rev-vdW-DF2 run on Al2AsBi (space group I-42d), (110) surface, 10.6 Å film finished: theoretical smallest direct gap = 0.986 eV
HSEsol run on Sr2ScBiO6 (space group R-3) finished: theoretical smallest direct gap = 3.922 eV
r²SCAN+rVV10 run on ZnHfN2 (space group P3m1), (11-20) surface, 8.1 Å film finished: theoretical smallest direct gap = 2.388 eV
HSE12s run on BeCdSe2(010) (space group Pmc2_1), 20.9 Å thick layer finished: theoretical smallest direct gap = 2.672 eV
PBEsol+D3(BJ) run on copper germanium selenide (space group Cmc2_1) (remark: doubtful: the gap is so narrow that the bands may be crossed or inverted) finished: theoretical smallest direct gap = 0.091 eV; vs lab value: Cu2GeSe3 (Imm2): band gap 0.78 eV (direct)
HSE06+D3 run on Sn2TeS6 (space group P-31m) finished: theoretical smallest direct gap = 2.081 eV
GW (G₀W₀@r²SCAN) run on RbSrCl2Br (space group P4/mbm) finished: theoretical smallest direct gap = 7.244 eV
hybrid DFT (HSE06) run on InGa2BAs4 (space group Cm) finished: theoretical smallest direct gap = 0.660 eV
hybrid DFT (HSE06) run on Ca2SnTe3(11-20) (space group P-3m1), 11.1 Å thick layer finished: theoretical smallest direct gap = 1.258 eV
hybrid DFT (HSE06) run on Cs3Te2Se2(110) (space group P-1), 8.8 Å thick layer finished: theoretical smallest direct gap = 1.491 eV
hybrid DFT (HSE06) run on Ga3AlP3As (space group Pmm2) finished: theoretical smallest direct gap = 2.172 eV
rev-vdW-DF2 run on arsenic selenide (space group C2/m) finished: theoretical smallest direct gap = 0.578 eV; vs lab value: As2Se3 (phase not stated): smallest direct gap 2.0 eV (single crystal, 300 K, optical absorption)
HSEsol run on Hg2ZnS3 (space group Cmc21) finished: theoretical smallest direct gap = 1.139 eV, hole mass (harmonic mean over directions) = 0.266 m_e
hybrid DFT (HSE06) run on SrO3(100) (space group Aea2), 14.7 Å thick layer finished: theoretical smallest direct gap = 4.453 eV
hybrid DFT (HSE06) run on BaHgAsF(100) (space group P4/nmm), 6.7 Å thick layer finished: theoretical smallest direct gap = 1.183 eV
HISS run on GeSbTe3 (space group R-3), atomically thin sheet, 2-layer slab finished: theoretical smallest direct gap = 1.349 eV